{"compound": "MoSi2(001) on top of TaON(11-1)", "method": "r²SCAN+rVV10", "shortest distance across [Å]": 1.71, "interface dipole [eV]": 0.13}
{"compound": "film of RuAl(110) on In2O3(110) (bixbyite type)", "method": "r²SCAN+rVV10", "remark": "the interface didn't stay intact", "spacing [Å]": 0.97}
{"compound": "film of ZnSnP2(100) on InGaP2(001) [zincblende (100)], fit 2", "method": "HSE06", "remark": "not checked against measurements", "valence offset (film less substrate) [eV]": 0.08, "conduction offset (film less substrate) [eV]": 0.00}
{"compound": "Al2TiO5(010) on top of InGaP2(100) [zincblende (110)]", "method": "r²SCAN+rVV10", "work of separation [J/m²]": 0.37, "shortest distance across [Å]": 2.25, "interface dipole [eV]": -0.03}